DFT results

With PBE, we obtain for the (112̄0) surface of hexagonal Li₃P (film 10.6 angstroms in thickness) a calculated smallest valence-to-conduction band gap at the same k-point of 0.952 eV. With PBEsol, we obtain for HfZrSe₄ (I4̄m2) a length of lattice vector a of 5.271 Å, a lattice constant c of 10.92 Å, a density ρ of 6.409 g/cc, a mean nearest-neighbour (NN) spacing of 2.631 Å and a shortest interatomic distance of 2.625 Å. With PBEsol, we obtain for Ga-site Pb (PbGa) in ZnGaInO₄ (R3m) (1 of 4 replaced) a length of lattice vector a of 3.377 Å, a lattice constant c of 26.12 Å, a ⟨d⟩ from the doped site to its 5 NNs of 2.167 Å and a ΔV/V (per-atom volumes) of 4.902 %. Calculations on C-site S (SC) (site 2 of 2) in Nb₃Ta₃C₂N (P3) (25% S doping) with PBE yield an average DOS within approximately ±0.4 eV of the Fermi level of 0.371 states/eV per atom. With PBE, we obtain for Mg substituting for In (site 1 of 3) in Au4In7Sn (P-43m) (1 in 14) an average DOS within approximately ±0.4 eV of the Fermi level of 0.348 states/eV per atom. With PBEsol, we obtain for Si substituting for Ga (site 3 of 3) in Ga3AlSb4 (R3m) (8.33% Si) a length of lattice vector a of 4.347 Å, a lattice constant c of 42.42 Å, a ⟨d⟩ from the doped site to its 4 NNs of 2.642 Å and a ΔV/V (per-atom volumes) of 0.604 %. With LDA, we obtain for the (010) surface of SiO₂ (Cc) (film 13.1 angstroms in thickness) (remark: doubtful: it includes the strain energy of another functional's geometry) an E_surf of 2.0 J m⁻². Experimentally, SiO2 (phase not stated) has a mean surface energy of 0.287 J/m². With r2SCAN+D4, we obtain for Cd₄MgO₅ (Cm) a calculated band gap of 0.6 eV.